DFT results

Crystal & Symmetry & Case & Method & d_max from Ru to its first coordination shell [angstrom] & Mean lateral strain ε_lat [%] \\
\hline
TiRu2RhAl2 & Cmmm & -1.2% uniaxial strain along [010] & DFT (r2SCAN) & 2.632 & 0.355 \\